compound	symmetry	measured	theory	result
Mo₂NbTi₆	#164	-	DFT (r2SCAN)	unscreened plasma frequency 3.71 eV; rms Fermi velocity ⟨v_F²⟩^(1/2) 3.01 ×10⁵ m/s; figure of merit ρ_0λ 11.7 ×10⁻¹⁶ Ω m²; minimum plasma frequency 3.39 eV; largest intraband plasma frequency 3.86 eV; product of resistivity and electron mean free path along the most favourable axis 10.8 ×10⁻¹⁶ Ω m²
Zn₇Ag₅	#12	-	DFT (r2SCAN)	C44 37.2 GPa; C55 17.6 GPa; C66 31.8 GPa; C15 -1.0 GPa; C25 -1.5 GPa; C35 2.6 GPa
inverse spinel nickel cobalt oxide	#74	NiCo2O4 (spinel, Fd-3m): density 6.015 g/cm³ (X-ray density)	r2SCAN+U	E_above_hull 20 meV atom⁻¹; calculated density 6.10 g/cc
germanous chloride	#15	-	r2SCAN+rVV10	band gap pressure coefficient -207 meV/GPa; computed derivative of the band gap with respect to ln V 1.90 eV; computed direct band gap deformation potential ∂E_g,dir/∂ln V 1.90 eV; hydrostatic bulk modulus 9.2 GPa
NiCeNa₂F₈	#2	-	hybrid DFT (HSE06)	computed bandgap 3.0 eV
TiMnSn	P63/mmc	-	DFT (r2SCAN)	absolute value of the nuclear quadrupole coupling constant of manganese 24.1 MHz; highest nuclear quadrupole resonance frequency of manganese 7.22 MHz; electric field gradient V_zz at Sn 10.5 ×10²¹ V/m²; η_Q(Sn) 0.00
Ir₃Zr₂Y	#123	-	DFT (r2SCAN)	unscreened Drude plasma energy 4.72 eV; lowest of the three principal unscreened plasma energies 4.36 eV; lowest plasmon excitation energy 13.54 eV; localised surface plasmon Q factor (−ε_1/ε_2) for 633 nm light 0.01; solar absorptance of an opaque sample 43 %; luminous transmittance T_lum for a 10 nm thin film 30 %
ZrPtSn	P63mc	-	hybrid DFT (HSE06)	computed fundamental gap including spin–orbit effects 0.00 eV
TlRbS	#156	-	r2SCAN+rVV10	n(Rb 4p) per atom summed over filled states 6.0; mean energy of the filled rubidium 4p states measured from the valence band edge -10.98 eV; n(Tl 6s) per atom summed over filled states 1.7; mean energy of the filled thallium 6s states measured from the valence band edge -4.53 eV; n(Tl 6p) per atom summed over filled states 1.3; n(S 3p) per atom summed over filled states 4.9
Co₃La₂BaO₉	#8	-	r2SCAN+U	mean net atomic charge of Ba from Bader analysis 1.57 e; mean net atomic charge of La from Bader analysis 2.18 e; mean net atomic charge of Co from Bader analysis 1.66 e; mean net atomic charge of O from Bader analysis -1.21 e
GaPtMg₂	#194	-	DFT (r2SCAN)	position of the reflectivity dip 640 nm; reflectivity at the dip 52 %
Ti3WC4	R-3m	-	DFT (r2SCAN)	lightness in the CIE L*a*b* color space 69; a* (CIELAB colour) 2; b* -5; colour coordinate C* (CIELAB) 6